Simulation summary

DD-PBE0 + transition-state theory with r²SCAN prefactors run on H interstitial in low-density amorphous InGaZnO4 (4.75 g/cm³), 168-atom sample no. 6 (remark: a learned potential made the glass; the activation energy is too high, to judge by measurements) finished: log10 of the defect's diffusivity in cm²/s (at 100 °C, Fermi level at the conduction band minimum, with trapping at charge -1) = -32.3, log10 of the defect's diffusivity in cm²/s (at 200 °C, Fermi level at the conduction band minimum, with trapping at charge -1) = -25.8, log10 of the defect's diffusivity in cm²/s (at 300 °C, Fermi level at the conduction band minimum, with trapping at charge -1) = -21.5, log10 of the defect's diffusivity in cm²/s (at 400 °C, Fermi level at the conduction band minimum, with trapping at charge -1) = -18.5